crystal	symmetry	case	theory	remark	result
amorphous In-Ga mixed oxide with a molar In-to-Ga ratio of 1:5	-	Ga atom (bonded to 5 O; 3.05 Å from the defect) at an O vacancy holding one H (charge -1; as H on metal; the missing O was bonded to 3 Ga; nearest metals Ga at 1.6 Å, Ga at 1.8 Å, Ga at 2.5 Å, Ga at 3.4 Å and Ga at 3.6 Å)	HSE06 on r2SCAN geometries	such values missed their lab check; a learned potential made the glass; metals trap two of the electrons, and in HSE06 such forms are almost never as stable as charge +1; the sign means little, as η is near 1	⁷¹Ga quadrupolar coupling constant C_Q 12.6 MHz
cubic MgO (magnesium oxide)	Fm-3m	Re_Mg defect, total magnetic moment 2 μB for q = +3 and 3 μB for q = +2	HISS	such values missed their lab check	E_em for electron capture at q = +3 (vertical, if radiative) 5.04 eV; vertical optical transition energy for electron ionization at q = +2 7.61 eV; vertical emission energy for recombination of a valence band hole with the defect in charge state +2 0.20 eV; vertical photoionization energy for hole emission from charge state +3 2.77 eV
V_N near the Al₀.₅Ga₀.₅N/GaN(0001) interface, with the Al₀.₅Ga₀.₅N pseudomorphic	-	3.6 Å into GaN from interface 2, N-polarity (000-1) face of GaN touching Al₀.₅Ga₀.₅N, 4 bonds to Ga	TASK	one site in one model; a metastable level in HSE06; the same calculation in HSE06 missed its lab check	(+3/+2) charge transition level above the VBM of GaN 0.06 eV
NiI* → Ni* + I* on Al-terminated NiAl(100)	-	-	rev-vdW-DF2	this method missed its lab check	intrinsic activation energy of the surface step, from the adsorbed reactant 0.29 eV
a-Nb₂O₅	-	reaction Nb-O + H2S → Nb-SH + H-O of one molecule with one Nb-O bond, in the product structure for one 2.01 Å bond of the attacked NbO5 unit, selected for low transition-state energy, the leaving O bridging 2 Nb at an angle of 151°	r2SCAN+rVV10	a learned potential made the glass; other bonds change too; the attacked bond doesn't fully break	internuclear distance r between the attacked niobium and the leaving oxygen 2.19 Å; distance from the molecule-derived S to the attacked Nb site 2.84 Å; r(S_mol···H_transferred) 4.07 Å; distance of the transferred hydrogen atom from the leaving oxygen atom 1.02 Å
α-cristobalite SiO2(101) with 4.9 single silanols per nm²	-	band of the bend of OH bonded to Al and Si (the higher in wavenumber of 2 such; one mode per cell) at the reacting site after the step O-SiMe3* + AlMe3 → O-AlMe2* + SiMe4 (earlier: SiMe3(NMe2) binds at O-H and loses NMe2 as HNMe2), 1.6 nm² cell	DFT-PBEsol	not checked against measurements; the product may have lower forms; rough, from few k-points	IR intensity per cell summed over both in-plane directions 87 km/mol
Rh(CH₂CHCH₂)(CO)₂ + SiHCl₃ → RhH(CH₂CHCH₂)(SiCl₃)(CO)₂ (gas phase, oxidative addition)	-	-	ωB97M-V//ωB97X-D3(BJ)	this method missed its lab check on transition metals' reaction enthalpies; a species has a lower, rearranged form	298 K reaction enthalpy -50.5 kJ/mol; Gibbs free energy of the products relative to the reactants at 100 °C and 1 bar 15.5 kJ/mol; Gibbs free energy of the products relative to the reactants at 200 °C and 1 bar 33.8 kJ/mol; Gibbs free energy of the products relative to the reactants at 300 °C and 1 bar 52.0 kJ/mol; Gibbs free energy of the products relative to the reactants at 400 °C and 1 bar 70.1 kJ/mol
ZnO	P63mc	wurtzite structure, under a constant hydrostatic pressure of 4 GPa, in tension along [2-1-10], other stresses relaxed, stress and strain counted from the hydrostatic state	DFT (r2SCAN)	-	ΔV/V_0 at 15% tensile strain -1.6 %; ΔV/V_0 at 15.4% tensile strain -1.9 %; ΔV/V_0 at 15.8% tensile strain -2.1 %; ΔV/V_0 at 17.5% tensile strain -3.6 %
Rh	Fm-3m	cleavage through a sheet of Ti on Rh sites in the (111) plane, 4.0 Ti per nm² or 1 per 4 primitive cells of the plane, neutral cell, cut between atomic planes 2.19 Å apart	PBEsol on rescaled r2SCAN geometries	the same calculation in r2SCAN missed its lab check; may be of another magnetic state	change in relaxed work of separation per Ti atom (bulk-to-surface segregation energy, negative if embrittling) 0.26 eV; relative change in relaxed cleavage energy compared with the pristine crystal 3.5 %
gaseous Sn(allyl)2	-	name: bis(allyl)tin	G0W0@ωB97X-D3(BJ)//ωB97X-D3(BJ)	not checked against measurements	IE of occupied level 14, numbered from the top with degenerate levels merged 18.7 eV; IE of occupied level 15, numbered from the top with degenerate levels merged 21.6 eV; IE of occupied level 16, numbered from the top with degenerate levels merged 24.5 eV; IE of occupied level 17, numbered from the top with degenerate levels merged 25.5 eV
Pd	Fm-3m	P migration by the interstitial mechanism, under 1 bar each of PH3 and H2, as if the solution stayed dilute and no compound formed	r2SCAN + harmonic transition-state theory	not checked against measurements; run without spin, though r2SCAN would give the crystal moments; beyond the dilute limit, so only a formal value	log10 permeability in atoms/(m·s) at 100 °C 22.9; log10 permeability in atoms/(m·s) at 400 °C 23.3; log10 permeability in atoms/(m·s) at 800 °C 23.5
cubic Nb	Im-3m	interstitial H paired with interstitial O, supercell of 108 sites, d(H–O) = 2.16 Å, 3 host neighbors in common, CN(H–Nb) = 4, CN(O–Nb) = 6	RPBE on rescaled r2SCAN geometries	not checked against measurements	E_bind (> 0 attractive, < 0 repulsive) -0.386 eV
alpha-AlF3	R-3c	Br on F's site	DFT (r2SCAN)	-	N_unpaired (q = +3) 1; N_unpaired (q = +2) 0.0; N_unpaired (q = +1) 1; N_unpaired (q = 0) 0.0; Br site-projected magnetic moment inside the PAW augmentation sphere, defect charge +3 0.56 Bohr magnetons; Br site-projected magnetic moment inside the PAW augmentation sphere, defect charge +1 0.61 Bohr magnetons
antipolar o-HfO₂ (Pbca) doped with 6.25 cat.% Gd and with F on 3.12% of the anion sites	-	fully relaxed, single Hf₃₀Gd₂O₆₂F₂ SQS	DFT (r2SCAN)	not checked against measurements	pseudocubic lattice parameter, shortest axis 5.031 Å; second-longest pseudocubic lattice parameter 5.094 Å; max(a_pc, b_pc, c_pc) 5.252 Å
amorphous phase of In-Ga-Zn-O with 5:1:3 cation stoichiometry	-	In atom (with a share of the trapped electrons; neighbours O at 2.14, 2.21, 2.25, 2.35 and 2.48 Å; nearest metal In at 2.84 Å; 2.5 Å from the defect) at interstitial H (charge -1; as a hydroxyl; nearest metals In at 2.5 Å, In at 2.5 Å, Zn at 2.5 Å, In at 2.6 Å and In at 2.7 Å)	DFT (r2SCAN)	a learned potential made the glass; it may ionize in a larger cell; metals trap two of the electrons, and in HSE06 such forms are almost never as stable as charge +1; includes a lasting rearrangement of the glass	sphere-projected s population difference for the same atom (defective minus defect-free) 0.10
hexagonal HfB₂ (hafnium boride)	P6/mmm	interstitial Os (Osᵢ) diffusion	PBEsol on r2SCAN geometries	not checked against measurements	migration barrier within the (001) plane 3.34 eV; upper-bound activation energy for migration in three dimensions 4.06 eV; ΔE (true interstitial − most stable form, on a host atom's site) 2.98 eV; E_m for the direct interstitial mechanism, solute never residing on a host site 0.37 eV
amorphous In-Zn oxide (In:Zn = 1:1)	-	Zn atom (bonded to 4 O; to 5 O without the defect; 3.40 Å from the defect) at an O vacancy (charge 0; the missing O was bonded to 3 In; nearest metals In at 2.0 Å, In at 2.3 Å, In at 2.6 Å, Zn at 3.2 Å and Zn at 3.3 Å)	DFT (r2SCAN)	such values missed their lab check; a learned potential made the glass; it may ionize in a larger cell	electric quadrupole interaction constant C_Q(⁶⁷Zn) 42.1 MHz; asymmetry parameter η of the electric field gradient tensor 0.53
zircon (ZrSiO₄)	-	Al_Si-Hᵢ pair, charge -1, spin 1/2, about C1 symmetry, nucleus: Zr with 8 O at 2.17 to 2.34 Å and 1 H at 2.49 Å, with the most spin	r2SCAN on HSE06 geometries	hardly checked against measurements for such a metal; this charge is never the stable one; much of the isotropic part may be the PAW potential's error; the isotropic part is numerically unsure by about 3 MHz; the orbital term is left out, and may be large; the isotropic part lacks core polarization; in a test radical the isotropic part was over 25% off the all-electron value	⁹¹Zr isotropic hyperfine coupling constant 158 MHz
reaction Ru(acac)2(CO)2* → Ru(acac)2(CO)* + CO* on Al-terminated RuAl(100) precovered with 4.3 C2H5 per nm²	-	1.61 nm² cell, acac: acetylacetonate	rev-vdW-DF2	this method missed its lab check on clean surfaces' barriers	intrinsic activation energy of the surface step, from the adsorbed reactant 2.20 eV; E_a,app (from the gas-phase reactant) 0.58 eV
cubic Fe	Im-3m	cleavage along a (100) plane doped with P at Fe sites, P coverage 3.22 atoms nm⁻² or 1 per 4 primitive 1×1 cells, no net cell charge, cleavage through a 1.39 Å interlayer gap	DFT-PBEsol	-	largest magnetic moment on any atom after rigid separation by 2.2 Å 2.88 Bohr magnetons; largest local moment μ_max in the unrelaxed, widely separated halves 2.89 Bohr magnetons
3R-MoS₂	R3m	Agᵢ defect, atoms exchanged with reservoirs of the pure elements	hybrid DFT (HSE06)	a lower state may be missing; not checked against measurements	midgap formation energy 1.87 eV; ground-state defect charge for E_F − E_V = E_g/2 1 e; ΔE_f(q = +1) with the Fermi energy at the VBM 1.22 eV; ΔE_f(q = 0) with the Fermi energy at the VBM 2.42 eV
trigonal V₂N (vanadium nitride)	P-31m	Cᵢ defect, another low-energy site, C takes the site of one N and kicks it out, C with 6 V neighbors and 0.02 Å from the nearest ideal N site, host N off-lattice	r2SCAN+rVV10 on rescaled r2SCAN geometries	not checked against measurements; the lowest interstitial has a host atom off its site, which may take a high barrier to reach	energy above the r2SCAN ground-state configuration (C coordinated by 6 V and 1 N, host N displaced from its lattice position, ZPE not included) 0.15 eV
inward diffusion of F at the Al-terminated Al3Ti(110) surface	-	the most weakly bound atom of an adsorbed layer of 5.7 F atoms/nm² (4 per cell), with the others left on the surface, from its most stable site on the surface to that up to 2.15 Å deep	r2SCAN+rVV10 on rescaled rev-vdW-DF2 geometries	not checked against measurements; a lower route may have been missed	energy barrier for the entire pathway, neglecting zero-point vibrational energy 3.04 eV
SiO2 on Si0.75Ge0.25(110) strained to Si	-	O atom (bonded to 2 Si at 1.62 to 1.66 Å with an angle of 142°; 3.3 Å from the defect's centre; 0.9 Å into the amorphous SiO2 from the interface) at a Si dangling bond (backed by three Si, a centre of the Pb family) (charge 0; spin moment 1 μB; 0.8 Å into the Si0.75Ge0.25 from the interface) in a stack	hybrid DFT (HSE06)	one small model of the interface	ground-state IAO charge of O -0.90 e
baddeleyite-type HfO₂	-	Al_Hf-Ca_Hf pair, charge -3, atom: Ca with 7 O at 2.21 to 2.48 Å, part of the defect	DFT (r2SCAN)	-	ground-state q_Bader(Ca) 1.57 e
rutile SnO₂	P4₂/mnm	Ga_Sn-Nb_Sn pair, charge +1, spin 1/2, about Cs symmetry, nucleus: Nb with 6 O at 1.86 to 2.09 Å, part of the defect, 4.81 Å from the atom with the most spin	r2SCAN on HSE06 geometries	not checked against measurements	eQV_zz/h of the ⁹³Nb nucleus 48.8 MHz
Mg guest atoms at the symmetric (20-21)[1-210] tilt boundary of hcp Ru	-	Ru-site substitution, solute areal density 4.18 nm⁻²	LAK + Landauer transport	the same calculation in r2SCAN missed its lab check on pure metals' clean boundaries; may not be converged	excess specific resistance relative to the clean boundary 0.338 fΩ m²; Sharvin-corrected specific resistance 0.804 fΩ m²; mean reflection coefficient for electrons 54.7 %; Landauer conductance per unit cross-sectional area 0.6809 ×10¹⁵ S/m²
amorphous phase of In-Ga-Zn-O with 2:1:1 cation stoichiometry	-	Ga atom (neighbours O at 1.80, 1.90 and 1.98 Å; nearest metal In at 2.99 Å; 1.69 Å from the defect) with the most spin in its sphere at an O vacancy with one H 3.4 Å away (charge 0; as H on metal; the missing O was bonded to 3 In and 1 Zn; the metals nearest to the vacant site are Ga at 1.7 Å, In at 1.8 Å, In at 2.3 Å, Zn at 2.9 Å and In at 3.6 Å)	HSE06 on r2SCAN geometries	not checked against measurements; a learned potential made the glass; this method's Ga and In couplings were 30 to 70% too small in two measured radicals; the isotropic part lacks core polarization; this form is never the stable one in HSE06	isotropic hyperfine coupling a_iso of gallium-69 2378 MHz; smallest-magnitude principal component of the ⁶⁹Ga HFC tensor 2308 MHz; ⁶⁹Ga HFC tensor principal value of intermediate magnitude 2311 MHz; largest-magnitude ⁶⁹Ga A-tensor principal component 2515 MHz
a Ge dangling bond (backed by two Ge and one O) near the interface of HfO2 on Ge(001)	-	0.4 Å into the Ge from interface 2, the lower (001) face of Ge against HfO2, total charge 0, reaction: Ge• + H2O → Ge-OH + H	r2SCAN+rVV10	one path at one site in one model; the start was held apart, and is no minimum; the released atom ends up bonded, not free; may include a change elsewhere in the stack; the path dips below its start; not checked against measurements	energy of the initial state with respect to the neutral dangling bond plus free H₂O -0.30 eV
amorphous phase of In-Ga-Zn-O with 1:2:1 cation stoichiometry	-	O atom (bonded to 1 In, 1 Ga and 1 Zn at 1.82 to 2.11 Å), pristine, quenched model 8	DFT (r2SCAN)	such values missed their lab check; a learned potential made the glass	NQCC C_Q for ¹⁷O 4.28 MHz; asymmetry parameter η of the electric field gradient tensor 0.78
pristine Ge(100) in the p(2×2) asymmetric-dimer structure	-	band of the rock of CH3 bonded to Si (the highest in wavenumber of 3 such; 3 modes per cell) at the reacting site after the step SiMe3(NMe2) → SiMe3* + NMe2*, A_cell = 1.3 nm²	DFT-PBEsol	the product may have lower forms	harmonic vibrational frequency (intensity-weighted average) 813 cm-1
reaction N2H4* → 2 NH2* on Ir(111) precovered with 1.9 hfac per nm²	-	1.61 nm² cell, hfac: hexafluoroacetylacetonate	harmonic transition-state theory on rev-vdW-DF2	this method missed its lab check on clean surfaces' barriers; the layer rearranges into a higher form than its reference, and a lower one may exist; the barrier may be too low, as DFT didn't follow the whole path	base-10 logarithm of the per-site reverse rate constant in s⁻¹ at 300 °C and unit coverages 2.7